DFT results

When Sn8PbGe in P4/m is calculated with LDA (remark: doubtful: it includes the strain energy of another functional's geometry), the mixing energy relative to Sn4Pb and Sn4Ge in the I4/m structure is 7.464 meV atom⁻¹.